monoclinic MoCrSi2 (P2_1), (0 0 1) slab, 4.7 Å thin film; r2SCAN meta-GGA; mean distance to the nearest neighbour 2.334 Å; distance between the film's outermost nuclei 3.042 Å; shortest distance between two atoms 2.242 Å
SnSi2 (I-4m2), Al substituting for Sn, 1 in 10; RPBE (remark: doubtful: it includes the strain energy of another functional's geometry); substitution energy 0.2 eV
rock-salt ZrN (Fm-3m), (001) surface, 11.4 Å film; PW91; work function 2.3 eV [experiment: ZrN (Fm-3m): work function 3.9 eV]
hexagonal ZrMoS4 (P-6m2), Br replacing S (next to 3 Mo), 1 out of 16; LAK (remark: doubtful); density of states within about 0.4 eV of the Fermi level 0.233 states/eV per atom